| Crystal | Symmetry | System | Theory | Maximum first-shell bond length around gold [Å] | Volume change [%] |
|---|---|---|---|---|---|
| AuRb4I3 | Cmmm, No. 65 | under 6 GPa | r2SCAN | 3.265 | -25.02 |